DFT results

HSE06 predicts that the (010) facet of monoclinic Ba3Mg2As4 (C2/m, #12) (t_film = 9.1 Å) has an ionization potential of 3.1 eV.

PBEsol predicts that the (001) facet of orthorhombic Sr2Rh3Sb4 (Fmmm, #69) (t_film = 6.6 Å) has a surface energy of 0.4 J/m².

r2SCAN predicts that the (10-11) facet of hexagonal SrAs2O6 (P63/mcm, #193) (t_film = 5.9 Å) has a surface energy of 0.8 J/m².

PBEsol predicts that the point defect Ge_Ta in tetragonal Ta2Co (I4/mcm, #140) (sublattice concentration 1/16) has a density of states within about 0.4 eV of the Fermi level of 0.912 states/eV per atom.

rev-vdW-DF2 gives the point defect Fe_Co (site 4 of 4) in rhombohedral IrCo (R3m, #160) (with 25% iron) (remark: not the ground state) a density of states within about 0.4 eV of the Fermi level of 1.292 states/eV per atom, a spin polarisation near the Fermi level of -13.47 %, a net spin moment of the cell of 6.589 μB and a largest spin moment on one atom of 1.939 μB.

PBEsol predicts that the point defect Nb_Ta in trigonal LiBa3Ta2O9 (P-3m1, #164) (sublattice concentration 1/6) has a density of states within about 0.4 eV of the Fermi level of 0.647 states/eV per atom.

HSE06 predicts that a (110)-oriented slab of Zr4FeAg (approximately 9 Å thick, with Hf on the outermost Zr sites) has a work function of 3.3 eV.

r2SCAN predicts that trigonal ordered CdSe0.625Te0.375 (P3m1, #156) has a calculated widest gap near the Fermi level of 0.557 eV and a calculated gap between filled and empty levels of 0.557 eV.

SevenNet-l3i5 (machine-learned potential) gives ZnCu3O4 (Pm-3m) a volume of 10 Å³ per atom.

r2SCAN gives monoclinic barium molybdate (P21/m, #11) a hole mass (harmonic mean over directions) of 3.165 m_e.

PBEsol gives the (010) facet of monoclinic CdZn2S3 (Cc, #9) (t_film = 17.6 Å) an electron affinity of 4.1 eV.

Experimentally, undoped Sc2S3 (Fddd) has a band gap of 2.8 eV. HSE06 predicts that the point defect Ti_Sc (site 1 of 3) in rhombohedral scandium(III) sulfide (R-3, #148) (sublattice concentration 1/12) has a calculated widest gap near the Fermi level of 1.852 eV, a calculated gap between filled and empty levels of 1.852 eV, a net spin moment of the cell of 1 μB and a largest spin moment on one atom of 0.785 μB.

PBEsol gives LiSrCuF6 (P312) a calculated widest gap near the Fermi level of 4.973 eV and a calculated gap between filled and empty levels of 1.090 eV.

PBEsol predicts that hexagonal Hf3V2Ge3 (P63/mcm, #193) has a density of states within about 0.4 eV of the Fermi level of 0.628 states/eV per atom.

HSE06 gives the point defect W_Ti in δ′-dititanium nitride (sublattice concentration 1/20) a density of states within about 0.4 eV of the Fermi level of 0.341 states/eV per atom.

HSE06 gives the (101) facet of tetragonal Nb4CrSi3 (I4/mcm, #140) (t_film = 4.4 Å) a work function of 4.2 eV.